WC gives a neutral fluorine monovacancy in LiF2H in P6_3/mmc, no. 194 (32-atom supercell) a total magnetic moment per cell of 1 μ_B and a highest spin magnetic moment among all atomic sites of 0.219 μ_B.

vdW-DF-C09 predicts that perovskite KVF3 (remark: not the ground state) has a highest spin magnetic moment among all atomic sites of 2.670 μ_B.

PBEsol gives LaGa2SiGe in P3m1 a DOS near E_F (about ±0.4 eV) of 0.363 states/eV per atom and a mixing enthalpy with respect to P-3m1 LaGa2Ge2 and P-3m1 LaGa2Si2 of -0.473 meV per atom.

r2SCAN predicts that a Bi3SbSe6(010) slab in P2_1/m, no. 11 (d_slab = 8.2 Å) has a theoretical E_g^dir of 1.569 eV.

AM05 predicts that PtAg2Hg2Cu3 in Pmmm, no. 47 (remark: doubtful: it includes the strain energy of another functional's geometry) has a ΔE_f of 0.06 eV/atom.

PBEsol predicts that Ni substituting for Cu in CuHg2GaTe4 in I-42m (1 in 4) (remark: doubtful) has a total magnetic moment per cell of 0.324 μ_B and a highest spin magnetic moment among all atomic sites of 0.183 μ_B.

r2SCAN+D4 gives bromine on the sulfur site (next to 2 Ba, 3 K and 1 Th) in K2BaThS4 in P2/m, no. 10 (substitution level 1/16) a ΔE_sub of 0.73 eV.

PET-MAD-S 1.6+D3(BJ) (machine-learned potential) predicts that H3SBr in R3m, no. 160 (remark: doubtful: it relaxed to a cell whose proportions differ from the given one's by over 8%) has an isotropic shear modulus μ (Hill approximation) of 8.42 GPa, an isotropic Young's modulus in the Voigt–Reuss–Hill (VRH) scheme of 21.44 GPa, a second-order elastic constant C11 of 36.57 GPa, a second-order elastic constant C12 of 11.54 GPa, a second-order elastic constant C13 of 12.73 GPa and a second-order elastic constant C33 of 13.82 GPa.

MACE-MPA-0 (machine-learned potential) predicts that ordered Ba0.5Sr0.5Al2O4 in Imm2, no. 44 has an isotropic shear modulus μ (Hill approximation) of 48.02 GPa, an isotropic Young's modulus in the Voigt–Reuss–Hill (VRH) scheme of 119.8 GPa and a VRH Poisson's ratio of 0.247.

PBEsol gives indium on the hafnium site (site 2 of 2) in Ba4Hf3S10 in I4/mmm, no. 139 (substitution level 1/6) a ΔE_sub of 4.57 eV.

MS-PBEl gives a V2CoPd(110) slab in P4/mmm, no. 123 (d_slab = 3.7 Å) (remark: doubtful: it includes the strain energy of another functional's geometry) a specific surface energy of 2.60 J/m².

OFR2 gives BaRhB in P4/nmm (remark: doubtful: it includes the strain energy of another functional's geometry) a ΔE_f of -0.46 eV/atom.

DSH predicts that a molybdenum substitutional in t-Se (1.85% Mo-doped) has a theoretical largest energy gap near the Fermi level of 0.893 eV, a theoretical E_LUMO − E_HOMO of 0.893 eV, a total magnetic moment per cell of 2 μ_B and a highest spin magnetic moment among all atomic sites of 1.858 μ_B. When undoped Se (P3121) is measured, the band gap is 1.8 eV (0 K).

PBEsol gives germanium on the oxygen site (site 7 of 9) in Ba2V3O9 in P2_1, no. 4 (substitution level 1/18) a ΔE_sub of 5.71 eV.

PBEsol+DMFT gives germanium on the phosphorus site in Sr2CuP2O8 in C2/m, no. 12 (substitution level 1/4) (remark: not the ground state) a largest local d moment surviving at long times in the paramagnet of 0.494 μ_B and a largest instantaneous d-shell magnetic moment of 0.870 μ_B.

PBEsol predicts that a Ca2SnS4(100) slab in Pbam, no. 55 (d_slab = 14.1 Å) has an E_vac − E_CBM of 4.94 eV.